First-principles data

1. silver(I) orthoborate in R-3c, n-type conduction: HSE06 + SOC S at carrier concentration 1e+18 cm⁻³ and T = 300 K -425 uV/K, S at carrier concentration 1e+19 cm⁻³ and T = 300 K -232 uV/K, S at carrier concentration 1e+20 cm⁻³ and T = 300 K -79 uV/K